Computed values

When Sn3GeCSi7 (Cm) is calculated with r²SCAN (remark: doubtful: it includes the strain energy of another functional's geometry), the energy of mixing from Sn3Ge2Si7 and Sn3C2Si7 in the Cm structure is 57.32 meV/atom.